DFT results

monoclinic Ta6O (C2/m) (ε_biax = +2.4% in the (001) plane) was studied in HSE12s+SOC, where its density of states within about 0.2 eV of the Fermi level equals 0.420 states/eV per atom, its energy relative to the unstrained cell equals 19.77 meV/atom and its mean in-plane stress, positive in tension equals 7.943 GPa.

Within WC, rutile WO2 (P42/mnm) (-0.5% biaxial strain in the (100) plane) is found to have a density of states within about 0.2 eV of the Fermi level of 0.242 states/eV per atom, an energy relative to the unstrained cell of 0.709 meV/atom and a mean in-plane stress, positive in tension of -1.884 GPa.

LaTiRh2Zn (I-4m2) was studied in r2SCAN+rVV10, where its density of states within about 0.2 eV of the Fermi level equals 0.615 states/eV per atom.

Within TASK, Pt4Si3Ge (Pm) (-1% uniaxial strain along [001]) is found to have a density of states within about 0.2 eV of the Fermi level of 0.209 states/eV per atom.

Within hybrid DFT (HSE06), rhombohedral NiCoGeSi3 (R3m) is found to have a density of states within about 0.2 eV of the Fermi level of 0.155 states/eV per atom, a shear modulus (Hill average) of 68.90 GPa, a Young's modulus (Hill average) of 182.4 GPa, an elastic constant C11 of 286.6 GPa, an elastic constant C12 of 123.8 GPa and an elastic constant C13 of 112.1 GPa.

tetragonal AlInZr2C (P4/mmm) was studied in MS2, where its density of states within about 0.2 eV of the Fermi level equals 0.630 states/eV per atom.

Si4GeSn3 (Pmm2) was studied in rVV10, where its density of states within about 0.2 eV of the Fermi level equals 0.046 states/eV per atom.

orthorhombic Al5N4P (Imm2) was studied in DFT-PBEsol, where its density of states within about 0.2 eV of the Fermi level equals 0.092 states/eV per atom, its shear modulus (Hill average) equals 84.44 GPa, its Young's modulus (Hill average) equals 215.8 GPa, its Poisson's ratio (Hill average) equals 0.278, its Vickers hardness (empirical estimate) equals 12.75 GPa and its longitudinal speed of sound in a polycrystal equals 9.430 km/s.